Calculated properties

formula, space group, system, functional, remark, CBM effective mass [mₑ]
GeSSe3Sn, Cm, -, r2SCAN+D3(BJ), -, 0.32
Al4As8GaIn3, Amm2, -, PBEsol, -, 0.07
HfO6Sr2Zr, I4/m, -, revPBE, -, 0.68
LuO6Y3, R3, -, PBEsol, -, 0.47
GeO8SnTi2, P-1, -, PBEsol, -, 1.05
Na4SiGeO6, Cm, -, AM05, -, 0.47
AlCu2InO4, P-3m1, -, r2SCAN+rVV10, -, 0.56
AsCa6NSb2, Fm-3m, -, PBE, -, 0.24
N4Nb3Ta, C2, -, r2SCAN, doubtful, 0.56
GeO4Sn3, I4mm, -, rev-vdW-DF2, -, 0.28
GaInO6Sc2, R3, -, PBE, -, 0.44
BrCl5Co2, Amm2, -, LDA, doubtful, 1.51
Ba2HfO8Si2, P4bm, -, LDA, -, 0.50
MgHfZrO5, Amm2, -, PBEsol, -, 1.87
C2HfSn, Cm, -, PBEsol, doubtful, 0.57
Sn2PtS3Se3, Cm, -, rVV10, doubtful, 0.59
OsRuAl4, C2/m, -, MS2, doubtful: the gap is so narrow that the bands may be inverted, 0.81
ScAlSe3, P3m1, -, r2SCAN+D3(BJ), -, 0.59
Pt2S2Se4Ti, Cm, "2D sheet, 1 layer", PBE+D3(BJ), -, 0.86
Hf3S5Se, R3, -, PBEsol, -, 0.55
CuMgZnGaS4, I-4, -, PBE, -, 0.19
Ga4TeSe2S, Cm, -, LDA, -, 0.12
HfS3, P2_1/m, -, LDA, -, 0.63
CdMgO2, P3m1, -, AM05, -, 0.19
Sc2Te3, R-3m, "2D sheet, 2 layers", PBE+D3(BJ), doubtful: the gap is so narrow that the bands may be inverted, 0.45
SnBiSbTe4, C2/m, "sheet, 2 layers", PBE, -, 0.10
Bi2SSb6Se5Te6, Pm, -, PBE+D3(BJ), -, 0.12
AsNa3S4, P-42_1c, -, PBE+D3, -, 0.58
Au2BrCl, I41md, -, PBE, -, 1.07
Ga2InSSe2, Cm, -, PBE, -, 0.12
Bi3Lu2O9Y, P31m, -, PBE, -, 0.43
GaInSSe, Cm, -, vdW-DF2, -, 0.11